Computed values

ZrHfO$_{4}$ [I4$_{1}$/a], +1% equibiaxial strain in (001), other strain components zero; PBEsol; E$_{strained}$ − E$_{unstrained}$: 3.785 meV atom⁻¹; ⟨σ$_{∥}$⟩ (tension positive): 5.927 GPa
Si$_{5}$Ge$_{6}$C [P3m1], +1.5% [0001] uniaxial strain; PET-OMat-S (machine-learned potential); E$_{strained}$ − E$_{unstrained}$: 2.221 meV atom⁻¹; axial stress under uniaxial loading (tensile positive): 2.334 GPa
In$_{2}$Ba$_{3}$As$_{2}$P$_{2}$ [Cm], (001) plane strained biaxially by +1.5%; PBEsol (remark: doubtful: it relaxed to a cell whose proportions differ from the given one's by over 8%); E$_{strained}$ − E$_{unstrained}$: 2.858 meV atom⁻¹; ⟨σ$_{∥}$⟩ (tension positive): 1.059 GPa
Ni$_{2}$Fe$_{3}$ [P4/mmm], ε = +1.6% along [100], all other strain components zero; EAM (force field); E$_{strained}$ − E$_{unstrained}$: 2.934 meV atom⁻¹; axial stress under uniaxial loading (tensile positive): 5.232 GPa
Mo$_{4}$Ti [C2/m], +3% equibiaxial strain in (010), other strain components zero; SevenNet-l3i5 (machine-learned potential); E$_{strained}$ − E$_{unstrained}$: 38.92 meV atom⁻¹; ⟨σ$_{∥}$⟩ (tension positive): 12.31 GPa
RhAuGeS$_{4}$ [Imma], -2.25% equibiaxial strain in (100), other strain components zero; r2SCAN (remark: doubtful: two programs disagree under PBEsol); E$_{strained}$ − E$_{unstrained}$: 15.64 meV atom⁻¹
TaHfC$_{2}$ [R$\bar{3}$m], (10$\bar{1}$0) plane strained biaxially by -2%; PET-OMat-S (machine-learned potential); E$_{strained}$ − E$_{unstrained}$: 17.46 meV atom⁻¹; ⟨σ$_{∥}$⟩ (tension positive): -12.19 GPa
TbMnSb2 [P4/nmm], +1.2% biaxial strain in the (001) plane; r2SCAN (remark: doubtful: the cells may be in different spin or electronic states, so their differences needn't come from the stated change); E$_{strained}$ − E$_{unstrained}$: -35.46 meV atom⁻¹